First-principles data

- (100)-oriented tetragonal Al1 Au2 Ga3 surface (space group P4/nmm): DFT (r2SCAN) work function 4.50 eV
- (112)-oriented tetragonal Mn2 Os1 Tc1 surface (space group P4/mmm): DFT (r2SCAN) work function 4.23 eV
- (210)-oriented orthorhombic B1 Co1 Mn1 surface (space group Pnma): DFT (r2SCAN) work function 4.79 eV
- (120)-oriented orthorhombic Co1 Fe2 P2 W1 surface (space group Pmn2$_1$): DFT (r2SCAN) work function 4.62 eV
- (211)-oriented cubic Fe1 Ga1 Ni2 surface (space group Fm$\bar{3}$m): DFT (r2SCAN) work function 4.47 eV
- (010)-oriented orthorhombic Fe2 Mn1 N3 surface (space group Imm2): DFT (r2SCAN) work function 4.72 eV
- (11$\bar{2}$0)-oriented rhombohedral In3 Li3 Sn5 surface (space group R3m): r²SCAN+rVV10 work function 4.08 eV
- (10$\bar{1}$1)-oriented rhombohedral Hf2 Ni9 Sc1 surface (space group R$\bar{3}$m), spin-restricted: DFT (PBEsol) work function 4.01 eV